Calculated properties

Mn7CoBi4Sb4 [C2/m] was studied in DFT (r2SCAN), where its calculated density equals 8.20 g/cm^3, its decomposition energy (negative if stable) equals 67 meV/atom, its atomization energy per atom equals 3.01 eV atom⁻¹ and its total DOS at the Fermi energy equals 0.35 per eV per atom. YNiBeB [Cmcm] was studied in DFT (r2SCAN), where its calculated density equals 5.46 g/cm^3, its decomposition energy (negative if stable) equals 107 meV/atom, its atomization energy per atom equals 5.06 eV atom⁻¹ and its total DOS at the Fermi energy equals 0.52 per eV per atom. Within DFT (r2SCAN), Nd2GeO5 [P21/c] is found to have a calculated density of 6.31 g/cm^3. When Nd2GeO5 (phase not stated) is measured, the density is 6.55 g/cm³. Within DFT (r2SCAN), Lu2Sc4SiS5 [Cm] is found to have a calculated density of 5.27 g/cm^3, a decomposition energy (negative if stable) of 12 meV/atom, an atomization energy per atom of 5.60 eV atom⁻¹ and a total DOS at the Fermi energy of 0.40 per eV per atom. Ga8Te7Se5 [P1] was studied in r2SCAN+rVV10, where its calculated density equals 5.43 g/cm^3, its decomposition energy (negative if stable) equals 22 meV/atom and its atomization energy per atom equals 3.26 eV atom⁻¹. Within r2SCAN+U+rVV10, ordered Cs0.5K0.5FeSiO4 [P21] is found to have a calculated density of 3.60 g/cm^3 and a decomposition energy (negative if stable) of 3 meV/atom. Within DFT (r2SCAN), strontium metaborate [P21/c] is found to have a calculated density of 3.35 g/cm^3 and an atomization energy per atom of 6.56 eV atom⁻¹. Within DFT (r2SCAN), lithium niobate-type zinc metagermanate is found to have a calculated density of 6.52 g/cm^3 and an atomization energy per atom of 4.47 eV atom⁻¹. Within DFT (r2SCAN), LuHO [Pnma] is found to have a calculated density of 9.20 g/cm^3, a decomposition energy (negative if stable) of 10 meV/atom and an atomization energy per atom of 5.63 eV atom⁻¹. SeO2 [P42/mbc] was studied in r2SCAN+rVV10, where its calculated density equals 4.24 g/cm^3, its decomposition energy (negative if stable) equals -198 meV/atom and its atomization energy per atom equals 3.55 eV atom⁻¹. Experiment gives it a density of 4.161 g/cm³ (downeyite, X-ray). Within DFT (r2SCAN), silver hydrogen phosphate [Pmn21] is found to have a calculated density of 5.20 g/cm^3, a decomposition energy (negative if stable) of 56 meV/atom and an atomization energy per atom of 4.16 eV atom⁻¹. Within DFT (r2SCAN), pyrochlore Cd2Re2O7 is found to have a calculated density of 8.79 g/cm^3, a decomposition energy (negative if stable) of -2 meV/atom, an atomization energy per atom of 4.92 eV atom⁻¹ and a total DOS at the Fermi energy of 0.23 per eV per atom. In experiments on it, the density is 8.82 g/cm³ (pyrochlore, single crystal, pycnometry). GeSi8C9 [Imm2] was studied in DFT (r2SCAN), where its calculated density equals 3.56 g/cm^3, its decomposition energy (negative if stable) equals 44 meV/atom and its atomization energy per atom equals 6.32 eV atom⁻¹. Ca4Pb2Bi [I-42d] was studied in DFT (PBEsol), where its calculated density equals 5.93 g/cm^3, its decomposition energy (negative if stable) equals 112 meV/atom and its total DOS at the Fermi energy equals 0.91 per eV per atom. Within r2SCAN+rVV10, Cd3In [R-3m] is found to have a calculated density of 8.35 g/cm^3, a decomposition energy (negative if stable) of 22 meV/atom, an atomization energy per atom of 1.64 eV atom⁻¹ and a total DOS at the Fermi energy of 0.33 per eV per atom. Zn4Ge3Se10 [I-42d] was studied in r2SCAN+rVV10, where its calculated density equals 5.09 g/cm^3, its decomposition energy (negative if stable) equals 9 meV/atom and its atomization energy per atom equals 3.24 eV atom⁻¹. Within DFT (r2SCAN), Na2Mg2N [R-3m] is found to have a calculated density of 1.67 g/cm^3, a decomposition energy (negative if stable) of 149 meV/atom, an atomization energy per atom of 2.38 eV atom⁻¹ and a total DOS at the Fermi energy of 0.28 per eV per atom. Li4La3Pt4 [Immm] was studied in DFT (r2SCAN), where its calculated density equals 9.08 g/cm^3, its decomposition energy (negative if stable) equals 23 meV/atom, its atomization energy per atom equals 4.56 eV atom⁻¹ and its total DOS at the Fermi energy equals 0.52 per eV per atom. Within DFT (r2SCAN), BeB2O4 [R-3] is found to have a calculated density of 3.16 g/cm^3 and an atomization energy per atom of 6.64 eV atom⁻¹. ZnGaSnAs3 [Cm] was studied in r2SCAN+rVV10, where its calculated density equals 5.49 g/cm^3, its decomposition energy (negative if stable) equals 11 meV/atom and its atomization energy per atom equals 3.18 eV atom⁻¹. BeMoN2 [P63mc] was studied in r2SCAN+rVV10, where its calculated density equals 6.31 g/cm^3, its decomposition energy (negative if stable) equals -80 meV/atom and its atomization energy per atom equals 5.84 eV atom⁻¹. Within DFT (PBEsol), Ga4Si [I4/m] is found to have a calculated density of 5.94 g/cm^3, a decomposition energy (negative if stable) of 128 meV/atom and a total DOS at the Fermi energy of 0.39 per eV per atom. Within r2SCAN+rVV10, CaCu2SnGeTe4 [P1] is found to have a calculated density of 5.79 g/cm^3, a decomposition energy (negative if stable) of 82 meV/atom and an atomization energy per atom of 3.56 eV atom⁻¹. Within r2SCAN+rVV10, Ca2CdBi2 [Pnma] is found to have a calculated density of 6.60 g/cm^3, a decomposition energy (negative if stable) of -13 meV/atom and an atomization energy per atom of 2.98 eV atom⁻¹.